Simulation summary

1. monoclinic Zr3Sc2C4 (space group C2/m, monoclinic): PBEsol lowest zone-center optical phonon frequency (negative if imaginary) 167.7 cm-1
2. hexagonal AlCuMg2 (space group P6_3/mmc, hexagonal): PET-OMat-S (machine-learned potential) lowest zone-center optical phonon frequency (negative if imaginary) 90.22 cm-1
3. monoclinic Bi2ZnF8 (space group C2/m, monoclinic): PBEsol lowest zone-center optical phonon frequency (negative if imaginary) 76.49 cm-1
4. FeGa2Al6 (space group P-62m): PBEsol lowest zone-center optical phonon frequency (negative if imaginary) 93.65 cm-1
5. orthorhombic Cr4N (space group Fdd2, orthorhombic): PET-OMat-S (machine-learned potential) lowest zone-center optical phonon frequency (negative if imaginary) 86.16 cm-1
6. rhombohedral ZrFe6Ge4 (space group R-3m, rhombohedral): PET-OMat-S (machine-learned potential) (remark: not the ground state) lowest zone-center optical phonon frequency (negative if imaginary) 72.93 cm-1
7. hexagonal InAg2Ca (space group P6_3/mmc, hexagonal): PBEsol lowest zone-center optical phonon frequency (negative if imaginary) 49.30 cm-1
8. tetragonal ordered Mg0.2Zn0.8Sc (space group P4/mmm, tetragonal): PBEsol lowest zone-center optical phonon frequency (negative if imaginary) 66.11 cm-1